Calculated properties

Compound & Case & Theory & Remark & Share of the named motion in the band [%] \\
\hline
a-SiO$_2$ (4.1 OH/nm²) & band of the skeletal bend at CH bonded to two C (mixed with the C-C stretch of CH bonded to two C; skeletal bend at C bonded to two C and Si; the highest in wavenumber of 3 such; one mode per cell) at the reacting site after the step O-H* + SiPh(OMe)3 → O-SiPh(OMe)2* + MeOH, slab model with a cell area of 1.5 nm² & r2SCAN+rVV10 & one small patch, and a learned potential made the glass; the product may have lower forms & 46 \\